Simulation summary

## Pt2Ba6HI3 in C2/m
r2SCAN+rVV10 results
states at Fermi level with spin-orbit coupling: 0.60 per eV per atom